Computed values

## LiRuO3 (R-3c), Ca substituting for Li, 1 in 8
HSE06 results
remark: doubtful: a missing or small moment may come from starting with too little spin, or none
D(E) averaged from about 0.4 eV below to about 0.4 eV above EF: 0.405 states/eV per atom

## CoPd2Al3 (P4/mmm), ruthenium replacing cobalt (Ru_Co), 1 out of 4
PBEsol results
D(E) averaged from about 0.4 eV below to about 0.4 eV above EF: 0.374 states/eV per atom
spin polarization near EF: 2.34 %
highest spin magnetic moment among all atomic sites: 0.410 μB

## L12 MnPt3, arsenic replacing manganese (As_Mn), 1 out of 8
PBEsol results
D(E) averaged from about 0.4 eV below to about 0.4 eV above EF: 0.801 states/eV per atom
spin polarization near EF: 30.00 %
total spin magnetic moment of the cell: 30.01 μB
highest spin magnetic moment among all atomic sites: 3.789 μB

## FeNi4Zn3 (P4/mmm)
PBEsol results
D(E) averaged from about 0.4 eV below to about 0.4 eV above EF: 0.563 states/eV per atom
spin polarization near EF: -23.33 %
highest spin magnetic moment among all atomic sites: 2.609 μB

## MgHfNi4 (F-43m), neutral magnesium vacancy defect (Vac_Mg), periodic cell with 24 atoms
HISS results
D(E) averaged from about 0.4 eV below to about 0.4 eV above EF: 0.433 states/eV per atom

## AgCu2I4 (I-4), neutral silver-on-copper antisite (Ag_Cu) (site 2 of 2), periodic cell with 35 atoms
HSE06 results
D(E) averaged from about 0.4 eV below to about 0.4 eV above EF: 0.606 states/eV per atom

## Sc3Cu2Zn3 (P-62m), mercury replacing zinc (Hg_Zn), 1 out of 9
OFR2 results
D(E) averaged from about 0.4 eV below to about 0.4 eV above EF: 0.772 states/eV per atom

## Cu3AsS4 (P-43m)
vdW-DF2 results
D(E) averaged from about 0.4 eV below to about 0.4 eV above EF: 0.376 states/eV per atom

## ZrTi2TaGe2 (P4mm), neutral titanium vacancy defect (Vac_Ti), periodic cell with 24 atoms
r2SCAN+SOC results
D(E) averaged from about 0.4 eV below to about 0.4 eV above EF: 0.702 states/eV per atom

## Sc6P2As3Sb (C2/m)
HSE06 results
D(E) averaged from about 0.4 eV below to about 0.4 eV above EF: 0.098 states/eV per atom

## Hf6NiSe2 (P31m), neutral nickel interstitial (Ni_i), periodic cell with 27 atoms
r2SCAN+rVV10 results
D(E) averaged from about 0.4 eV below to about 0.4 eV above EF: 0.599 states/eV per atom

## ordered W0.5Mo0.5 (R3), neutral molybdenum vacancy defect (Vac_Mo) (12-fold site), periodic cell with 32 atoms
PBEsol results
D(E) averaged from about 0.4 eV below to about 0.4 eV above EF: 0.606 states/eV per atom